Relaxed structures from a DFT study of the reaction SiHCl3* → SiHCl2* + Cl* on Si-terminated PtSi(011) (axes b < a < c) precovered with 6.3 Cl per nm²

They can include metastable forms and reference structures, such as a clean host or a free molecule. Learned potentials proposed many of the starting structures, and made any amorphous part.

A slab (Cl10Pt48Si48), relaxed in rev-vdW-DF2 with the first 48 atoms held:
106
Lattice="13.2958 0 0 -5.9615 11.8844 0 0 0 27.5" pbc="T T F"
Si 6.135 1.099 6
Si 12.101 1.52 6
Si 1.321 4.07 6
Si 7.286 4.491 6
Si -3.494 7.041 6
Si 2.472 7.462 6
Si 4.988 10.012 6
Si -2.342 10.433 6
Pt 3.877 0.831 6.859
Pt 8.06 2.352 6.859
Pt -0.938 3.802 6.859
Pt 3.245 5.323 6.859
Pt 7.544 6.773 6.859
Pt -1.569 8.294 6.859
Pt 2.729 9.744 6.859
Pt 6.912 11.265 6.859
Pt 10.164 0.376 7.21
Pt 1.167 1.826 7.21
Pt 5.35 3.347 7.21
Pt 9.648 4.797 7.21
Pt 0.535 6.318 7.21
Pt 4.834 7.768 7.21
Pt -4.279 9.289 7.21
Pt 0.019 10.739 7.21
Si 7.906 0.108 8.069
Si 10.422 2.658 8.069
Si 3.091 3.079 8.069
Si 5.607 5.629 8.069
Si -1.723 6.051 8.069
Si 0.793 8.601 8.069
Si 6.758 9.022 8.069
Si -4.021 11.572 8.069
Si 4.608 0.151 9.099
Si 7.124 2.701 9.099
Si -0.206 3.122 9.099
Si 2.31 5.672 9.099
Si 8.275 6.093 9.099
Si -2.505 8.643 9.099
Si 3.461 9.065 9.099
Si 5.977 11.615 9.099
Pt 0.567 0.984 9.958
Pt 4.866 2.433 9.958
Pt 9.049 3.955 9.958
Pt 0.051 5.405 9.958
Pt 4.234 6.926 9.958
Pt 8.533 8.376 9.958
Pt -0.58 9.897 9.958
Pt 3.719 11.347 9.958
Pt 6.95 0.47 10.262
Pt 11.162 1.956 10.301
Pt 2.129 3.44 10.299
Pt 6.366 4.924 10.264
Pt -2.69 6.41 10.27
Pt 1.557 7.916 10.284
Pt 5.808 9.385 10.279
Pt -3.277 10.884 10.264
Si 2.846 1.292 11.105
Si 8.924 1.637 11.102
Si -1.962 4.271 11.083
Si 4.122 4.627 11.089
Si 6.529 7.233 11.082
Si -0.69 7.591 11.077
Si 1.739 10.215 11.133
Si 7.775 10.587 11.121
Si -0.462 1.22 12.228
Si -1.645 10.09 12.236
Si 4.409 10.531 12.235
Si 5.532 1.632 12.262
Si 8.023 4.189 12.299
Si 0.724 4.609 12.282
Si 3.221 7.185 12.295
Si 9.199 7.505 12.278
Pt -3.979 9.788 12.893
Pt 0.319 11.233 12.895
Pt 5.673 3.947 13.04
Pt 10.501 0.91 13.124
Pt 1.507 2.386 13.122
Pt 10.037 5.338 13.06
Pt 0.898 6.924 13.072
Pt 5.222 8.353 13.06
Pt 3.595 0.467 13.164
Pt 7.853 1.932 13.162
Pt -1.224 3.397 13.163
Pt 3.012 4.892 13.179
Pt 7.231 6.361 13.174
Pt -1.786 7.811 13.164
Pt 2.474 9.389 13.277
Pt 6.726 10.882 13.272
Si 3.78 2.739 14.107
Si 9.811 3.103 14.117
Si -0.994 5.688 14.113
Si 4.966 6.117 14.113
Si 7.474 8.693 14.104
Si 0.178 9.09 14.094
Si 0.876 0.504 14.5
Si 3.162 11.372 14.514
Cl 7.539 0.579 15.53
Cl -3.415 11.46 15.537
Cl 4.203 2.569 16.124
Cl 9.515 3.365 16.143
Cl -0.603 5.411 16.119
Cl 4.571 6.338 16.125
Cl 7.887 8.389 16.106
Cl -0.318 9.329 16.09
Cl -0.18 1.205 16.152
Cl 4.202 10.683 16.178
